K3Bi2I6Br3 (P2_1/c, #14), (112) face
functional: r2SCAN+rVV10
surface energy: 0.21 J/m²

ScVB4 (P6/mmm, #191), (11-24) face
functional: r2SCAN
surface energy: 2.94 J/m²

In4BiTe2 (I4_1/amd, #141), (001) face
functional: r2SCAN+rVV10
surface energy: 0.38 J/m²

Cu5Ge2 (Cmcm, #63), (151) face
functional: r2SCAN
surface energy: 1.08 J/m²

LiPdSb (P6_3/mmc, #194), (10-12) face
functional: r2SCAN
surface energy: 0.51 J/m²

CuBS2 (I-42d), (110) surface
functional: r2SCAN+rVV10
surface energy: 0.56 J/m²

hexagonal zinc metatitanate, (10-17) face
functional: r2SCAN+U
surface energy: 0.84 J/m²

CaZn3Ga (I4mm), (112) surface
functional: r2SCAN
surface energy: 0.96 J/m²

Fe13Ge2 (C2/m, #12), (112) face
functional: r2SCAN
surface energy: 2.20 J/m²

ScHf2Sb (I-4, #82), (001) face
functional: r2SCAN
surface energy: 1.48 J/m²

ScTi2N2 (C2/m), (100) surface
functional: r2SCAN
surface energy: 1.68 J/m²

ordered Zr0.5Ti1.5Ge (I4mm, #107), (001) face
functional: r2SCAN
surface energy: 1.60 J/m²